Calculated properties

W(110) (clean surface), reaction MoOCl4 → MoOCl3* + Cl* at a full inhibitor layer of butylphosphonic acid (bound by BuPO3H2 → PC4H10O3* + ½ H2; 5.4 per nm²), A = 1.48 nm², P = 10 Pa
functional: transition-state theory on optB88-vdW//r²SCAN+rVV10
remark: not checked against measurements; each molecule is taken to wait as the bound ion; from a constrained structure, not a true saddle; the adsorbed precursor is ionized, so this holds only at about one per cell; the inhibitors move aside, over an unknown barrier; the top may be a constrained point on the way into the layer; with estimated vibrations
Arrhenius activation energy of the reaction from the adsorbed state at 400 °C: 1.61 eV
log10 of the rate constant from the adsorbed state in s⁻¹ at 400 °C: 0.1
log10 of the site-normalized forward reaction rate in s⁻¹ at 400 °C, treating the reaction as irreversible: 0.1

amorphous Si3N4 with 4.3 NH2 and 4.3 NH per nm², reaction N-H* + Ru(C6H6)(chd) → N-Ru(C6H6)(chd·H)* (Ru(C6H6)(chd) = (benzene)(1,3-cyclohexadiene)ruthenium) at a full inhibitor layer of acetic acid (bound by AcOH + NH2* → C2H3O2* + NH3; 4.3 per nm²), 1.16 nm² cell, gas at 10 Pa
functional: transition-state theory on optB88-vdW//r²SCAN+rVV10
remark: not checked against measurements; a spectator ligand has slipped on or left its metal; its edge-sharing tetrahedra may be unusually reactive; one patch of a glass that a learned potential made; the slab has a lower form; with estimated vibrations
Arrhenius activation energy of the reaction from the adsorbed state at 250 °C: 1.90 eV
log10 of the rate constant from the adsorbed state in s⁻¹ at 250 °C: -5.1
decadic logarithm of the reverse reaction rate constant, k in s⁻¹, at 250 °C: 11.9
log10 of the site-normalized forward reaction rate in s⁻¹ at 250 °C, treating the reaction as irreversible: -10.1

amorphous HfO2 with 6.7 OH per 100 Å² of surface, reaction O-H* + HfCp2Me2 → O-Hf(C5H5)2Me* + CH4 (HfCp2Me2 = bis(cyclopentadienyl)dimethylhafnium) at a full inhibitor layer of butanethiol (bound by BuSH + OH* → C4H9S* + H2O; 3.3 per nm²), less one molecule per cell,, A = 1.19 nm², P = 10 Pa
functional: transition-state theory on HSE06-D3(BJ)//r²SCAN+rVV10
remark: not checked against measurements; from a constrained structure, not a true saddle; one patch of a glass that a learned potential made; the top may be a constrained point on the way into the layer; with estimated vibrations
Arrhenius activation energy of the reaction from the adsorbed state at 250 °C: 0.41 eV
log10 of the rate constant from the adsorbed state in s⁻¹ at 250 °C: 7.4
decadic logarithm of the reverse reaction rate constant, k in s⁻¹, at 250 °C: -11.0
log10 of the reactive sticking coefficient at 250 °C: -2.7

methylated a-SiO2 slab modeling SiOCH, bearing 2.8 Si-CH3 groups and 1.4 OH groups per nm², reaction O-H* + TaCl5 → O-TaCl4* + HCl, A = 1.45 nm², P = 10 Pa
functional: transition-state theory on optB88-vdW//r²SCAN+rVV10
remark: r2SCAN+rVV10 missed its lab check on sticking probabilities; one patch of a glass that a learned potential made; the slab may have a lower form
Arrhenius activation energy of the reaction from the adsorbed state at 250 °C: 0.45 eV
log10 of the rate constant from the adsorbed state in s⁻¹ at 250 °C: 8.4
decadic logarithm of the reverse reaction rate constant, k in s⁻¹, at 250 °C: 9.5
log10 of the reactive sticking coefficient at 250 °C: -0.6

Ru(0001) (clean surface), reaction RuO4 → RuO3* + O* at a full inhibitor layer of hexafluoroacetylacetone (enol) (bound by Hhfac → C5HO2F6* + ½ H2; 2.5 per nm²), less one molecule per cell,, A = 1.57 nm², P = 10 Pa
functional: transition-state theory on rev-vdW-DF2//r²SCAN+rVV10
remark: not checked against measurements; from a constrained structure, not a true saddle; the inhibitors move aside, over an unknown barrier; with estimated vibrations
Arrhenius activation energy of the reaction from the adsorbed state at 250 °C: 0.47 eV
log10 of the rate constant from the adsorbed state in s⁻¹ at 250 °C: 8.7
decadic logarithm of the reverse reaction rate constant, k in s⁻¹, at 250 °C: 4.6
log10 of the reactive sticking coefficient at 250 °C: 0.0

amorphous Al2O3 with 7.2 OH per 100 Å² of surface, reaction [C4H10O3Si]H* + MoO2Cl2 → [C4H10O3Si]MoO2Cl* + HCl at a full inhibitor layer of butyltrihydroxysilane (bound by Si(nBu)(OH)3 + OH* → SiC4H11O3* + H2O; 3.6 per nm²), A = 1.11 nm², P = 10 Pa
functional: transition-state theory on r²SCAN+rVV10
remark: not checked against measurements; an unconfirmed saddle; one patch of a glass that a learned potential made; the slab has a lower form; with estimated vibrations
Arrhenius activation energy of the reaction from the adsorbed state at 400 °C: 0.83 eV
lg(A/s⁻¹) for the forward reaction of the adsorbed reactant, T = 400 °C: 13.2
log10 of the rate constant from the adsorbed state in s⁻¹ at 400 °C: 7.0
log10 of the reactive sticking coefficient at 400 °C: -4.1

clean TiN (100) facet, reaction hexyne → C6H9* + H* (by C-H scission, on the surface's metal atoms; hexyne = 3-hexyne), A = 1.16 nm², P = 10 Pa
functional: transition-state theory on rev-vdW-DF2//r²SCAN+rVV10
remark: this method missed its lab check on sticking probabilities
Arrhenius activation energy of the reaction from the adsorbed state at 250 °C: 1.07 eV
log10 of the rate constant from the adsorbed state in s⁻¹ at 250 °C: 3.3
decadic logarithm of the reverse reaction rate constant, k in s⁻¹, at 250 °C: 4.5
log10 of the reactive sticking coefficient at 250 °C: -7.8

bare Cu(111), reaction [C5H7O2]* + Zr(NMe2)4 → NMe2* + [C5H7O2]Zr(NMe2)3* (Zr(NMe2)4 = tetrakis(dimethylamido)zirconium) at a full inhibitor layer of acetylacetone (enol) (bound by Hacac → C5H7O2* + ½ H2; 2.7 per nm²), 1.48 nm² cell, gas at 10 Pa
functional: transition-state theory on r²SCAN+rVV10
remark: not checked against measurements; from a constrained structure, not a true saddle; with estimated vibrations
Arrhenius activation energy of the reaction from the adsorbed state at 250 °C: 0.30 eV
lg(A/s⁻¹) for the forward reaction of the adsorbed reactant, T = 250 °C: 9.2
log10 of the rate constant from the adsorbed state in s⁻¹ at 250 °C: 6.3
log10 of the site-normalized forward reaction rate in s⁻¹ at 250 °C, treating the reaction as irreversible: -2.8